DFT results

Calculations on Ti4NbN5 (space group R-3m) with SCAN (remark: doubtful: it includes the strain energy of another functional's geometry) yield an energy of formation of -1.79 eV/atom.

With MACE-MPA-0 (machine-learned potential), we obtain for CsRbSnBr2Cl4 (space group I-4m2) (+4.5% shear, axes [100] and [001]) an energy relative to the unstrained cell of 1.227 meV/atom and a shear stress of 0.251 GPa.

With PET-OMat-S (machine-learned potential), we obtain for HgCdSeTe (space group Pm) an energy relative to the Pmm2 order of -1.379 meV/atom.

Experiment gives BaTiO3 (P4mm) a smallest direct gap of 3.05 eV (298 K, optical absorption). Calculations on tetragonal barium titanate (space group P4mm) with PBE0 yield a calculated smallest direct gap of 4.558 eV.